Simulation summary

solid Ti(C4H9O)(C6H6NO)2(OiPr) (C4H9O has SMILES CC(C)C[O-], C6H6NO has SMILES [O-]Cc1ccccn1), molecular solid, P21/c, 4 f.u. per primitive cell by PBE0-D4//rev-vdW-DF2 (remark: the same calculation in rev-vdW-DF2 missed its lab check on differences between like compounds) => static sublimation energy without vibrational contributions 156.7 kJ mol⁻¹, sublimation enthalpy at 298 K, estimated as the static lattice energy magnitude minus 2RT 151.7 kJ mol⁻¹, D4 contribution to ΔE$_{sub}$ (static) 143.5 kJ mol⁻¹
conversion 2 BeCl$_{2}$ (solid) → Be$_{2}$Cl$_{4}$ (gas), chain structure, space group Ibam, 2 formula units per primitive cell by r2SCAN+rVV10//rev-vdW-DF2 (remark: the same calculation in rev-vdW-DF2 missed its lab check on differences between like compounds) => static sublimation energy without vibrational contributions 162.2 kJ mol⁻¹, latent heat of sublimation at 298 K 158.3 kJ mol⁻¹
solid Ti(C11H23N2)2Cl2 (C11H23N2 has SMILES CCCCC(=NC(C)C)[N-]C(C)C), molecular crystal, space group Pccn, 4 formula units per primitive cell by rev-vdW-DF2 (remark: this method missed its lab check on differences between like compounds; this functional's sublimation energies depend on the pseudopotentials) => static sublimation energy without vibrational contributions 168.0 kJ mol⁻¹, sublimation enthalpy at 298 K, estimated as the static lattice energy magnitude minus 2RT 163.1 kJ mol⁻¹, energy required to separate the crystal into isolated molecules frozen at their crystal geometry 178.7 kJ mol⁻¹, ΔE$_{relax}$ (isolated molecule, crystal geometry → optimized geometry) -10.6 kJ mol⁻¹
solid Al(hmds)(C7H13N)H2 (C7H13N has SMILES C1CN2CCC1CC2), molecular crystal, sp. gr. P21/c, Z(primitive) = 4, assumed isotypic with the Ga analogue by r2SCAN+rVV10//rev-vdW-DF2 (remark: the same calculation in rev-vdW-DF2 missed its lab check on differences between like compounds) => static sublimation energy without vibrational contributions 132.0 kJ mol⁻¹, sublimation enthalpy at 298 K, estimated as the static lattice energy magnitude minus 2RT 127.1 kJ mol⁻¹
solid Ti(C4H12AsClN2)(NMe2)Cl3 (C4H12AsClN2 has SMILES CN(C)[As](Cl)N(C)C), molecular solid, P21/c, 4 f.u. per primitive cell by rev-vdW-DF2 (remark: this method missed its lab check on differences between like compounds; this functional's sublimation energies depend on the pseudopotentials) => static sublimation energy without vibrational contributions 131.1 kJ mol⁻¹, sublimation enthalpy at 298 K, estimated as the static lattice energy magnitude minus 2RT 126.2 kJ mol⁻¹, energy required to separate the crystal into isolated molecules frozen at their crystal geometry 136.8 kJ mol⁻¹, ΔE$_{relax}$ (isolated molecule, crystal geometry → optimized geometry) -5.7 kJ mol⁻¹
sublimation Ga2(C5H9O2)2(Et)4(s) → Ga2(C5H9O2)2(Et)4(g) (C5H9O2 has SMILES [O-]CC1CCCO1), molecular crystal, sp. gr. P21/c, Z(primitive) = 4, assumed isotypic with the Al analogue by r2SCAN-D4//rev-vdW-DF2 (remark: the same calculation in rev-vdW-DF2 missed its lab check on differences between like compounds) => static sublimation energy without vibrational contributions 124.3 kJ mol⁻¹, sublimation enthalpy at 298 K, estimated as the static lattice energy magnitude minus 2RT 119.3 kJ mol⁻¹, D4 contribution to ΔE$_{sub}$ (static) 84.6 kJ mol⁻¹
solid Ru(C5H6ClO2)3 (C5H6ClO2 has SMILES CC(=O)C(Cl)=C(C)[O-]), molecular crystal, sp. gr. C2/c, Z(primitive) = 2, assumed isotypic with the Fe analogue by r2SCAN-D4//rev-vdW-DF2 (remark: the same calculation in rev-vdW-DF2 missed its lab check on differences between like compounds) => static sublimation energy without vibrational contributions 136.7 kJ mol⁻¹, sublimation enthalpy at 298 K, estimated as the static lattice energy magnitude minus 2RT 131.7 kJ mol⁻¹, D4 contribution to ΔE$_{sub}$ (static) 92.7 kJ mol⁻¹
solid Zr(C9H18NO)3(NMe2) (C9H18NO has SMILES CC(C)(C)N=C([O-])C(C)(C)C), molecular crystal, space group P21/c, 4 formula units per primitive cell, an ordered model of a disordered crystal by rev-vdW-DF2 (remark: this method missed its lab check on differences between like compounds; this functional's sublimation energies depend on the pseudopotentials) => static sublimation energy without vibrational contributions 157.9 kJ mol⁻¹, sublimation enthalpy at 298 K, estimated as the static lattice energy magnitude minus 2RT 152.9 kJ mol⁻¹, energy required to separate the crystal into isolated molecules frozen at their crystal geometry 170.2 kJ mol⁻¹, ΔE$_{relax}$ (isolated molecule, crystal geometry → optimized geometry) -12.3 kJ mol⁻¹
the sublimation 2 CdI2(s) → Cd2I4(g), layered structure, space group P-3m1, 1 formula unit per primitive cell by r2SCAN-D4//rev-vdW-DF2 (remark: the same calculation in rev-vdW-DF2 missed its lab check on differences between like compounds) => static sublimation energy without vibrational contributions 196.4 kJ mol⁻¹, latent heat of sublimation at 298 K 191.6 kJ mol⁻¹
the sublimation VF5(s) → VF5(g), chain structure, space group Pnma, 8 formula units per primitive cell by r2SCAN+rVV10//rev-vdW-DF2 (remark: the same calculation in rev-vdW-DF2 missed its lab check on differences between like compounds) => static sublimation energy without vibrational contributions 65.3 kJ mol⁻¹, sublimation enthalpy at 298 K, estimated as the static lattice energy magnitude minus 2RT 60.4 kJ mol⁻¹
sublimation 1/2 Ga2(C8H15N2)2(Me)4(s) → GaC10H21N2(g) (C8H15N2 has SMILES CC(C)(C)N=C1CCC[N-]1), molecular crystal, sp. gr. P21/c, Z(primitive) = 4, assumed isotypic with the Al analogue by r2SCAN+rVV10//rev-vdW-DF2 (remark: the same calculation in rev-vdW-DF2 missed its lab check on differences between like compounds) => static sublimation energy without vibrational contributions 120.1 kJ mol⁻¹, sublimation enthalpy at 298 K, estimated as the static lattice energy magnitude minus 2RT 115.2 kJ mol⁻¹
solid Ga2(C12H18N2O2)(Me)4 (C12H18N2O2 has SMILES CC([O-])=CC(C)=NCCN=C(C)C=C(C)[O-]), molecular crystal, P$\bar{1}$, Z = 1 per primitive cell, hypothetical packing taken from the Al analogue by r2SCAN+rVV10//rev-vdW-DF2 (remark: the same calculation in rev-vdW-DF2 missed its lab check on differences between like compounds) => static sublimation energy without vibrational contributions 160.1 kJ mol⁻¹, latent heat of sublimation at 298 K 154.6 kJ mol⁻¹